[PET-MAD-S 1.6 (machine-learned potential)] MgCdTe2 (P-4m2), P = 0.5 GPa: volume = 33.9 Å³/atom
[optB86b-vdW] Rh3Co (Pm-3m): E_form = 0.06 eV atom⁻¹
[r²SCAN+D3(BJ)-ATM] RbKAgAs (P21/m): E_form = -0.49 eV atom⁻¹
[HSE06+D3(BJ)] Pt2TeSSe2 (C2/m) (remark: doubtful: it relaxed to a cell whose proportions differ from the given one's by over 8%): computed band gap = 0.00 eV